First-principles data

Task: estimate the GGA-PBEsol result for the (11-20) surface of α-MoB2 (P6/mmm) (4.5 Å film).
Answer: vacuum work function 5.24 eV